DFT results

| formula | symmetry | case | method | result |
|---|---|---|---|---|
| orthorhombic InLiMgO$_{3}$ | Imm2 | (010) surface, 10.7 Å thin film | DFT (r2SCAN) | calculated electronic band gap 2.9 eV |
| C$_{2}$Hf$_{4}$InSb | - | (11$\bar{2}$0) surface slab, film thickness ~8 Å, plane indexed on the ordered lattice, Bi replacing the outermost Sb atoms | DFT (r2SCAN) | density of states N(E) averaged over approximately E$_{F}$ ± 0.2 eV 0.487 states/eV per atom |